First-principles data

## NaLuSeS [P2/m]
GGA-PBEsol results
enthalpy of mixing ΔH_mix from the R-3m end members NaLuSe2 and NaLuS2: 11.17 meV/atom